DFT results

One impact of a neutral 25 eV He atom on clean (100) surface of tungsten (incident along the normal, on a line that passes 1.65 Å from W at the top and 1.80 Å from W at the top, slab at 0 K) was studied in r2SCAN molecular dynamics (remark: one trajectory, not a mean), where its maximum penetration depth of He below the topmost surface atom (negative if above it) equals 0.66 Å, its closest approach d_min of the incident particle to any W atom equals 1.05 Å and its largest recoil energy imparted to any one tungsten atom of the target equals 1.53 eV.